- sodium cyanamide (C2/m, No. 12), +2% biaxial strain in the (001) plane, other dimensions held: r²SCAN theoretical smallest direct gap 3.893 eV
- TiCuInCl6 (P312, No. 149), +0.75% biaxial strain in the (0001) plane: HSE06 theoretical smallest direct gap 1.575 eV
- ZnCaAsI (R-3m, No. 166), +5.4% shear strain between [1-100] and [0001]: r2SCANh theoretical smallest direct gap 1.627 eV
- Be4Zn2Se5Te (P3m1), +0.5% biaxial strain in the (0001) plane: PBEsol0 theoretical smallest direct gap 3.476 eV
- WAlLaO6 (P312, No. 149): DD-RSH-CAM theoretical smallest direct gap 5.738 eV
- InGa7Se7S (P3m1), +3% biaxial strain in the (0001) plane: HSE06@PBE theoretical smallest direct gap 0.866 eV
- aluminium niobate (P2_12_12, No. 18), +1% biaxial strain in the (100) plane, other dimensions held: DSH theoretical smallest direct gap 4.862 eV
- C18H12Br4 (P-1), +2.4% biaxial strain in the (001) plane: HSE06+D3 theoretical smallest direct gap 2.264 eV
- PbCdO2 (Pmm2, No. 25), at 8 GPa: HSE06+D3 theoretical smallest direct gap 2.227 eV
- ordered CsSrP0.5As0.5 (P4mm, No. 99): r²SCAN theoretical smallest direct gap 1.678 eV
- Ti4Sn3SrO12 (Amm2, No. 38), -1% uniaxial strain along [010]: SG4 theoretical smallest direct gap 1.244 eV
- In2YRbI6 (R3, No. 146): r2SCANh theoretical smallest direct gap 3.419 eV